GeSbTe3 (R3m), sheet, 3 layers / DFT-HSE06 / electronic density of states near the Fermi level (within about 0.2 eV) 0.385 states/eV per atom
Hf2TaSe3Te3 (Cm), sheet, 2 layers / HISS / electronic density of states near the Fermi level (within about 0.2 eV) 0.274 states/eV per atom
Ca2Pt2Cd, (010) film, about 9 Å thick, with Pd for the outermost Pt / DFT-r2SCAN / electronic density of states near the Fermi level (within about 0.2 eV) 0.374 states/eV per atom
FeAl6Ge2(10-10) (P-62m), slab thickness = 11.7 Å / HSE12 / electronic density of states near the Fermi level (within about 0.2 eV) 0.166 states/eV per atom